Computed values

We ran phonons at Γ and the response to a field (r²SCAN+rVV10) on orthorhombic Sc2SeS2 (Immm) and found that its relative permittivity εr (static, AMSET input) is 18.3 and its effective polar optical phonon energy is 43 meV.